Calculated properties

We ran PBEsol on RbK3Li12Si4O16 in No. 87 and found that its volumetric mass density is 2.76 g/cm3.
When B3 AlP is calculated with r2SCAN, the volumetric mass density is 2.34 g/cm3, the energy relative to competing phases is -587 meV atom⁻¹ and the cohesive energy (E_coh) is 4.23 eV per atom. When it is measured, the density is 2.4 g/cm³ (cubic, 300 K) and the cohesive energy is 4.26 eV per atom.
When Ba3Lu2O7 in I4/mmm is calculated with r2SCAN, the volumetric mass density is 7.24 g/cm3, the energy relative to competing phases is 71 meV atom⁻¹, the cohesive energy (E_coh) is 5.89 eV per atom and the density of states at the Fermi level is 0.33 per eV per atom.
When La4Zn2N in C2/m is calculated with r2SCAN, the volumetric mass density is 6.36 g/cm3, the energy relative to competing phases is 52 meV atom⁻¹, the cohesive energy (E_coh) is 3.96 eV per atom and the density of states at the Fermi level is 0.76 per eV per atom.
When β-quartz SiO2 is calculated with r2SCAN, the volumetric mass density is 2.44 g/cm3, the energy relative to competing phases is 10 meV atom⁻¹ and the cohesive energy (E_coh) is 6.46 eV per atom. As measured, it has a density of 2.533 g/cm³ (β-quartz) and a cohesive energy of 1859 kJ/mol (β-quartz, 873 K, enthalpy of atomisation from thermochemical data).
When Nb4Au in No. 87 is calculated with r2SCAN, the volumetric mass density is 10.54 g/cm3, the cohesive energy (E_coh) is 5.88 eV per atom and the density of states at the Fermi level is 0.905 per eV per atom.
When Pb3CdSe4 in No. 166 is calculated with r²SCAN+rVV10, the volumetric mass density is 8.00 g/cm3, the energy relative to competing phases is 24 meV atom⁻¹ and the cohesive energy (E_coh) is 3.34 eV per atom.
When Sm5Ga2Te2 in No. 64 is calculated with r2SCAN, the volumetric mass density is 7.48 g/cm3, the energy relative to competing phases is -13 meV atom⁻¹ and the density of states at the Fermi level is 0.53 per eV per atom.
We ran r²SCAN+U on Rb16Fe15TiF48 in No. 139 and found that its volumetric mass density is 4.49 g/cm3 and its energy relative to competing phases is 22 meV atom⁻¹.
When Co14Cu in No. 136 is calculated with r2SCAN, the volumetric mass density is 8.99 g/cm3, the energy relative to competing phases is 89 meV atom⁻¹, the cohesive energy (E_coh) is 4.58 eV per atom and the density of states at the Fermi level is 0.93 per eV per atom.
We ran r2SCAN on Ti5Fe3 in No. 229 and found that its volumetric mass density is 5.79 g/cm3, its energy relative to competing phases is 87 meV atom⁻¹, its cohesive energy (E_coh) is 4.76 eV per atom and its density of states at the Fermi level is 0.72 per eV per atom.
We ran r2SCAN on Ca12RhV7O32 in No. 1 and found that its volumetric mass density is 3.64 g/cm3, its energy relative to competing phases is 23 meV atom⁻¹ and its cohesive energy (E_coh) is 5.89 eV per atom.